Calculated properties

MnCo4Ni8 in C2/m by GGA-PBEsol => longitudinal speed of sound in a polycrystal 6.228 km/s, transverse speed of sound in a polycrystal 3.473 km/s, elastic Debye temperature 525.5 K
orthorhombic Sn2GeN4 in Imma by PET-MAD-S 1.6 (machine-learned potential) => longitudinal speed of sound in a polycrystal 6.912 km/s, transverse speed of sound in a polycrystal 3.949 km/s, elastic Debye temperature 569.2 K
tetragonal TiMnRh2 in P4/mmm by GGA-PBEsol => longitudinal speed of sound in a polycrystal 5.776 km/s, transverse speed of sound in a polycrystal 2.963 km/s, elastic Debye temperature 409.7 K
cubic MgInBi in F-43m by SG4 => longitudinal speed of sound in a polycrystal 2.957 km/s, transverse speed of sound in a polycrystal 1.434 km/s, elastic Debye temperature 157.1 K
trigonal La2Al2PbGe3 in P3m1 by GGA-PBEsol => longitudinal speed of sound in a polycrystal 3.746 km/s, transverse speed of sound in a polycrystal 1.761 km/s, elastic Debye temperature 203.7 K
FeRh2Ge in I4/mmm by r²SCAN => longitudinal speed of sound in a polycrystal 5.645 km/s, transverse speed of sound in a polycrystal 2.789 km/s, elastic Debye temperature 391.7 K
CrCoIr2 in P4/mmm by r²SCAN (remark: doubtful) => longitudinal speed of sound in a polycrystal 5.011 km/s, transverse speed of sound in a polycrystal 3.001 km/s, elastic Debye temperature 418.8 K
cubic HfRuCoAl in F-43m by MACE-MPA-0 (machine-learned potential) => longitudinal speed of sound in a polycrystal 5.513 km/s, transverse speed of sound in a polycrystal 3.022 km/s, elastic Debye temperature 410.7 K
Pd2Pt2SiGe in Imma by r²SCAN => longitudinal speed of sound in a polycrystal 4.168 km/s, transverse speed of sound in a polycrystal 1.567 km/s, elastic Debye temperature 212.4 K
cubic PtSbAs in P2_13 by GGA-PBEsol => longitudinal speed of sound in a polycrystal 4.688 km/s, transverse speed of sound in a polycrystal 2.647 km/s, elastic Debye temperature 322.4 K
orthorhombic BaPt2CuAu2 in Cccm by GGA-PBEsol => longitudinal speed of sound in a polycrystal 3.635 km/s, transverse speed of sound in a polycrystal 1.793 km/s, elastic Debye temperature 223.3 K
cubic CsRbCa2H6 in Fm-3m by vdW-DF => longitudinal speed of sound in a polycrystal 4.361 km/s, transverse speed of sound in a polycrystal 2.751 km/s, elastic Debye temperature 332.4 K
cubic GaSe in Fm-3m by MACE-MPA-0 (machine-learned potential) => longitudinal speed of sound in a polycrystal 4.074 km/s, transverse speed of sound in a polycrystal 2.229 km/s, elastic Debye temperature 265.1 K [measured: GaSe (hexagonal, P63/mmc): Debye temperature = 190 K (0 K)]
orthorhombic Zr3NbTa2Au4 in Amm2 by GGA-PBEsol => longitudinal speed of sound in a polycrystal 4.169 km/s, transverse speed of sound in a polycrystal 1.975 km/s, elastic Debye temperature 250.4 K
monoclinic Cu2CoIrS4 in Pm by GGA-PBEsol => longitudinal speed of sound in a polycrystal 5.043 km/s, transverse speed of sound in a polycrystal 2.217 km/s, elastic Debye temperature 291.2 K
cubic Hf3SnO8 in P-43m by MACE-MPA-0 (machine-learned potential) => longitudinal speed of sound in a polycrystal 5.417 km/s, transverse speed of sound in a polycrystal 2.132 km/s, elastic Debye temperature 320.9 K
monoclinic Fe3Ni8 in C2/m by GGA-PBEsol => longitudinal speed of sound in a polycrystal 6.345 km/s, transverse speed of sound in a polycrystal 3.426 km/s, elastic Debye temperature 518.0 K
Al5GaP5As in P1 by PET-OMAD-S (machine-learned potential) => longitudinal speed of sound in a polycrystal 6.818 km/s, transverse speed of sound in a polycrystal 3.793 km/s, elastic Debye temperature 457.4 K
monoclinic AlInGa6As2Sb6 in Cm by PET-MAD-S 1.6 (machine-learned potential) => longitudinal speed of sound in a polycrystal 4.124 km/s, transverse speed of sound in a polycrystal 2.353 km/s, elastic Debye temperature 255.8 K
SrPo in Fm-3m by HSE06 => longitudinal speed of sound in a polycrystal 3.063 km/s, transverse speed of sound in a polycrystal 1.759 km/s, elastic Debye temperature 169.9 K
cubic CaCu3Ge4O12 in Im-3 by MACE-MPA-0 (machine-learned potential) => longitudinal speed of sound in a polycrystal 7.383 km/s, transverse speed of sound in a polycrystal 4.201 km/s, elastic Debye temperature 647.8 K
cubic MgYAuAg in F-43m by SevenNet-0 (machine-learned potential) => longitudinal speed of sound in a polycrystal 3.310 km/s, transverse speed of sound in a polycrystal 1.263 km/s, elastic Debye temperature 154.0 K
cubic SrIn2O4 in Fd-3m by HSE06 => longitudinal speed of sound in a polycrystal 5.436 km/s, transverse speed of sound in a polycrystal 2.411 km/s, elastic Debye temperature 327.8 K
changchengite (IrBiS) by r²SCAN => longitudinal speed of sound in a polycrystal 4.500 km/s, transverse speed of sound in a polycrystal 2.595 km/s, elastic Debye temperature 317.5 K